monoclinic HoP5 [P2_1/m]; r²SCAN shifted to the HSE06 gap; refractive index at long wavelengths 3.32; electronic permittivity 11.0; refractive index at 589 nm 3.74; birefringence at long wavelengths 0.145; birefringence at 589 nm 0.440; onset of direct absorption at 1 per μm 1.36 eV
FeGeSi30 [P1]; r²SCAN shifted to the HSE06 gap; refractive index at long wavelengths 3.71; electronic permittivity 13.7; refractive index at 589 nm 4.42; birefringence at long wavelengths 0.043; birefringence at 589 nm 0.367; onset of direct absorption at 1 per μm 1.52 eV
CsRbNaAs [P63mc]; r²SCAN+rVV10 shifted to the HSE06 gap; refractive index at long wavelengths 2.61; electronic permittivity 6.79; refractive index at 589 nm 3.24; birefringence at long wavelengths 0.080; birefringence at 589 nm 0.143; onset of direct absorption at 1 per μm 1.10 eV
rhombohedral Li3S8TiY3 [R-3m]; r²SCAN shifted to the HSE06 gap; refractive index at long wavelengths 2.47; electronic permittivity 6.08; refractive index at 589 nm 2.77; birefringence at long wavelengths 0.171; birefringence at 589 nm 0.265; onset of direct absorption at 1 per μm 2.27 eV
monoclinic C2H3BF4LiN [P2_1/c]; r²SCAN+rVV10 shifted to the HSE06 gap; refractive index at long wavelengths 1.43; electronic permittivity 2.04; refractive index at 589 nm 1.44; birefringence at long wavelengths 0.096; birefringence at 589 nm 0.102; Abbe number 73
orthorhombic Bi2FO5Ta [Pca2_1]; r²SCAN shifted to the HSE06 gap; refractive index at long wavelengths 2.23; electronic permittivity 4.96; refractive index at 589 nm 2.29; birefringence at long wavelengths 0.100; birefringence at 589 nm 0.111; Abbe number 27
BaBiBS4 [P21/m]; r²SCAN shifted to the HSE06 gap; refractive index at long wavelengths 2.70; electronic permittivity 7.27; refractive index at 589 nm 2.96; birefringence at long wavelengths 0.062; birefringence at 589 nm 0.127; onset of direct absorption at 1 per μm 2.71 eV
tetragonal ordered AgIn0.5Ga0.5Te2 [I-42m]; r²SCAN+rVV10 shifted to the HSE06 gap; refractive index at long wavelengths 3.12; electronic permittivity 9.74; refractive index at 589 nm 3.19; birefringence at long wavelengths 0.041; birefringence at 589 nm 0.698; onset of direct absorption at 1 per μm 0.68 eV
orthorhombic Br8MnPb3 [C222]; r²SCAN+U+rVV10 shifted to the HSE06 gap; refractive index at long wavelengths 2.17; electronic permittivity 4.69; refractive index at 589 nm 2.30; birefringence at long wavelengths 0.114; birefringence at 589 nm 0.182; Abbe number 9.8
triclinic ordered Na0.5Li0.5InCl2 [P1]; r²SCAN+rVV10 shifted to the HSE06 gap; refractive index at long wavelengths 2.11; electronic permittivity 4.46; refractive index at 589 nm 2.36; birefringence at long wavelengths 0.275; birefringence at 589 nm 0.671; onset of direct absorption at 1 per μm 1.87 eV
AgMgVO4 [Pnma]; r²SCAN shifted to the HSE06 gap; refractive index at long wavelengths 2.11; electronic permittivity 4.47; refractive index at 589 nm 2.19; birefringence at long wavelengths 0.107; birefringence at 589 nm 0.136; Abbe number 20
triclinic C16H24CoN2O14S2 [P-1]; r²SCAN+rVV10 shifted to the HSE06 gap; refractive index at long wavelengths 1.80; electronic permittivity 3.24; refractive index at 589 nm 1.90; birefringence at long wavelengths 0.560; birefringence at 589 nm 0.762; onset of direct absorption at 1 per μm 3.02 eV
tetragonal F7Ni2RbTl2 [I4/mmm]; r²SCAN+U shifted to the HSE06 gap; refractive index at long wavelengths 1.76; electronic permittivity 3.11; refractive index at 589 nm 1.80; birefringence at long wavelengths 0.012; birefringence at 589 nm 0.015; Abbe number 32
monoclinic Cs2Co(SO4)2·6H2O [P2_1/c]; r²SCAN+U shifted to the HSE06 gap; refractive index at long wavelengths 1.53; electronic permittivity 2.34; refractive index at 589 nm 1.54; birefringence at long wavelengths 0.012; birefringence at 589 nm 0.012; Abbe number 77 [expt.: refractive index 1.5132 (at 589 nm, greatest principal value, 298 K), size of the birefringence 0.0075 (monoclinic Tutton's salt, single crystal, at 589 nm)]
triclinic Mn2O24P6SnV3 [P1]; r²SCAN+U shifted to the HSE06 gap; refractive index at long wavelengths 1.81; electronic permittivity 3.29; refractive index at 589 nm 1.66; birefringence at long wavelengths 0.041; birefringence at 589 nm 0.323; onset of direct absorption at 1 per μm 1.69 eV
orthorhombic CrInMgS4 [Imma]; r²SCAN shifted to the HSE06 gap; refractive index at long wavelengths 2.49; electronic permittivity 6.20; refractive index at 589 nm 2.67; birefringence at long wavelengths 0.062; birefringence at 589 nm 0.086; onset of direct absorption at 1 per μm 2.86 eV
C18H12F4MnN2O6 [P-1]; r²SCAN+rVV10 shifted to the HSE06 gap; refractive index at long wavelengths 1.74; electronic permittivity 3.02; refractive index at 589 nm 1.78; birefringence at long wavelengths 0.282; birefringence at 589 nm 0.315; Abbe number 26
orthorhombic BiK2Li [Cmcm]; r²SCAN+rVV10 shifted to the HSE06 gap; refractive index at long wavelengths 2.70; electronic permittivity 7.29; refractive index at 589 nm 3.68; birefringence at long wavelengths 0.100; birefringence at 589 nm 0.310; onset of direct absorption at 1 per μm 1.11 eV
Ba4As2Te [I41/amd]; r²SCAN+rVV10 shifted to the HSE06 gap; refractive index at long wavelengths 2.60; electronic permittivity 6.76; refractive index at 589 nm 3.26; birefringence at long wavelengths 0.105; birefringence at 589 nm 0.588; onset of direct absorption at 1 per μm 1.71 eV
rhombohedral PbSnTe2 [R3m]; r²SCAN+rVV10 shifted to the HSE06 gap; refractive index at long wavelengths 4.48; electronic permittivity 20.1; refractive index at 589 nm 5.34; birefringence at long wavelengths 0.421; birefringence at 589 nm 0.138; onset of direct absorption at 1 per μm 1.25 eV [expt.: Pb0.50Sn0.50Te (alloy): electronic permittivity 35.3 (4.5e+20 carriers per cm³, 77 K, p-type, infrared reflectivity)]
LaAlGeO5 [C2/c]; r²SCAN shifted to the HSE06 gap; refractive index at long wavelengths 1.87; electronic permittivity 3.48; refractive index at 589 nm 1.89; birefringence at long wavelengths 0.081; birefringence at 589 nm 0.085; Abbe number 51
Ba2AlV2F11 [P32]; r²SCAN+U shifted to the HSE06 gap; refractive index at long wavelengths 1.53; electronic permittivity 2.34; refractive index at 589 nm 1.54; birefringence at long wavelengths 0.003; birefringence at 589 nm 0.002; Abbe number 74
tetragonal ordered Cd0.5Zn0.5GeAs2 [I-4]; r²SCAN shifted to the HSE06 gap; refractive index at long wavelengths 3.59; electronic permittivity 12.9; refractive index at 589 nm 4.60; birefringence at long wavelengths 0.067; birefringence at 589 nm 0.023; onset of direct absorption at 1 per μm 0.83 eV
tetragonal Cu2LaO8Ra2Ta [P4/mmm]; r²SCAN shifted to the HSE06 gap; refractive index at long wavelengths 2.24; electronic permittivity 5.04; refractive index at 589 nm 2.39; birefringence at long wavelengths 0.292; birefringence at 589 nm 0.433; onset of direct absorption at 1 per μm 3.05 eV